{"formula": "Ra3Am2O5Te", "sg": "Pmmm", "xc": "r2SCAN", "cell volume per atom [Å^3/atom]": 23}